DFT results

We ran r²SCAN+rVV10//rev-vdW-DF2 on surface-bound CH$_3$C on the Ni-terminated (100) plane of delta-phase Ni$_2$Si (unit-cell axes b < a < c) (supercell area of 1.05 nm²) (remark: not checked against measurements; the surface itself rearranges) and found that its mean formation energy per adsorbate (7.6 per nm², against CH4(g) and H2(g)) is 2.54 eV and its mean formation energy per adsorbate (10.5 per nm², against CH4(g) and H2(g)) is 2.93 eV.